Computed values

| Compound | Space group | System | Functional | Remark | Highest zone-center phonon frequency [cm⁻¹] |
|---|---|---|---|---|---|
| tetragonal Ir2Zr2Ca | I4/mmm | -3% equibiaxial strain in (001) | PET-OMAD-S (machine-learned potential) | without LO-TO splitting | 253 |
| monoclinic BiSbGeO5 | Cm | +2.4% axial strain along [001] at fixed cross-section | r²SCAN | without LO-TO splitting | 894 |
| trigonal SnHf2Se6 | P-3m1 | +1.5% equibiaxial strain in (0001) | r²SCAN+D3(BJ) | without LO-TO splitting | 258 |
| hexagonal CuZr6P2 | P-62m | - | GGA-PBEsol | without LO-TO splitting | 309 |
| tetragonal AcCsF4 | P4/mmm | - | PBEsol+SOC | without LO-TO splitting | 348 |
| trigonal RhNaS2 | P-3m1 | ε_[11-20] = +2%, uniaxial | r²SCAN | without LO-TO splitting | 323 |
| Ba4Si3O10 | I4/mmm | - | GGA-PBEsol | without LO-TO splitting | 707 |
| rhombohedral ordered Ba0.5Sr0.5Te | R-3m | ε_[11-20] = +3%, uniaxial | MACE-MPA-0 (machine-learned potential) | without LO-TO splitting | 122 |